TiSi (#62), randomly distributed O interstitials, 12.0 defects per 100 lattice sites
functional: GGA-PBEsol
remark: a cell changed shape, which a film might not allow
typical O–O nearest-neighbor distance: 3.34 Å
typical interatomic distance from oxygen to the closest silicon atom: 1.71 Å
typical interatomic distance from oxygen to the closest titanium atom: 1.98 Å
typical Si–Si nearest-neighbor distance: 2.42 Å
typical interatomic distance from silicon to the closest titanium atom: 2.55 Å
typical Ti–Ti nearest-neighbor distance: 3.16 Å